Simulation summary

At the RPBE level, tetragonal SRO in I4/mcm, #140 shows a net moment of 0.37 μB/atom. Experiment gives SrRuO3 (orthorhombic perovskite, Pnma) a saturation moment per atom of 0.28 μB.
According to PBE, sodium manganese dioxide (NaMnO2) in P-1, #2 (-3% biaxial strain in the (001) plane) has a net moment of 0.00 μB/atom.
According to rSCAN, NdAu2Ge2 (neodymium gold germanide) in I4/mmm, #139 has a net moment of 0.67 μB/atom.
According to r2SCAN, ZrFe6Ge6 (zirconium iron germanide) in P6/mmm, #191 (spins ferromagnetic) has a net moment of 1.11 μB/atom.
According to PBE, CrMn3O8 (chromium manganese oxide) in C2/m, #12 (+1.6% uniaxial strain along [001]) has a net moment of 0.09 μB/atom.
According to r2SCAN, Mn3AuZn2 intermetallic in Cmmm, #65 has a net moment of 1.95 μB/atom.
At the BLYP level, TiCr2Ge6 (titanium chromium germanide) in C222, #21 (-4.5% biaxial strain in the (001) plane, other dimensions held) shows a net moment of 0.22 μB/atom.
At the r²SCAN+rVV10 level, HCrO2 in I4/m, #87 shows a net moment of 0.75 μB/atom.
At the HSE06 level, manganese disulfide (MnS2) in Pa-3, #205 (spins ferromagnetic) shows a net moment of 0.33 μB/atom.
According to PBEsol, Rh3O4 (rhodium oxide) in Fd-3m, #227 has a net moment of 0.00 μB/atom.
At the PBE level, Mn3S4 (manganese sulfide) in Fd-3m, #227 (remark: not the ground state) shows a net moment of 1.72 μB/atom.
According to PBE, an ultrathin sheet of HfVSe4 (hafnium vanadium selenide) has a net moment of 0.19 μB/atom.